Computed values

monoclinic Na$_{3}$Fe$_{2}$O$_{4}$ in C2/c
functional: r²SCAN
computed bandgap energy: 1.4 eV